Computed values

Compound & Symmetry & Functional & Remark & Highest optical phonon frequency at Γ [cm⁻¹] \\
\hline
Ag2CdSiSSe3 & Cm & MACE-MPA-0 (machine-learned potential) & without LO-TO splitting & 428 \\
Nb$_3$HfSi$_2$Sn$_2$ & P$\bar{6}$m2 & PBEsol & without LO-TO splitting & 425 \\
ScTi$_4$Al$_5$ & P4/mmm & PET-OMat-S (machine-learned potential) & without LO-TO splitting & 299 \\
La$_4$MnPdN$_4$ & Cmmm & SevenNet-0 (machine-learned potential) & without LO-TO splitting & 481 \\
Zr$_5$Cd$_2$C$_3$ & R$\bar{3}$m & PBEsol & without LO-TO splitting & 592 \\
SrMgAl$_4$ & F$\bar{4}$3m & PBEsol & without LO-TO splitting & 343 \\
MgVSbO$_6$ & Cm & PET-OMat-S (machine-learned potential) & without LO-TO splitting & 907 \\
Cd$_3$SeTe$_2$ & I4/mmm & PBEsol & without LO-TO splitting & 134 \\